Compound	Symmetry	System	Functional	Remark	Result
La4MgIr	F-43m	structure optimized with r2SCAN	PBEsol	-	ballistic conductance per unit area across the (001) plane 0.177 ×10¹⁵ S/m²; ballistic conductance per unit area across the (110) plane 0.174 ×10¹⁵ S/m²; ballistic conductance per unit area across the (111) plane 0.176 ×10¹⁵ S/m²
reaction IrO(MeCp)* → IrO* + (MeCp)* on Ir(211)	-	-	RPBE//rev-vdW-DF2	this method puts whole depositions too far uphill	reaction energy for separately adsorbed reactants and products -1.24 eV
gas-phase dissociation SnCl4(OMe2)⁺ (in loosely held pieces) → SnCl4⁺ + Me2O	-	-	ωB97M-V//ωB97X-D3(BJ)	not checked against measurements	0 K dissociation energy 1.86 eV
(111) surface of silicon with one F atop every top-layer Si atom	-	etch step (*Si)3SiF + H2O(g) + H2O(g) → (*Si)3Si(OH) + HF(g) + H2O(g) (H2O replacing F, with a second H2O as the proton's relay), in-plane supercell area: 1.15 nm2	transition-state theory on HSE06-D3(BJ)//r2SCAN+rVV10	r2SCAN+rVV10 missed its lab check on barriers; the products lie above the transition state	log10 k_ads→TS (s⁻¹) at 25 °C, adsorbed state as reactant 7.6; log10 k_ads→TS (s⁻¹) at 250 °C, adsorbed state as reactant 9.9; log10 k_ads→TS (s⁻¹) at 600 °C, adsorbed state as reactant 11.1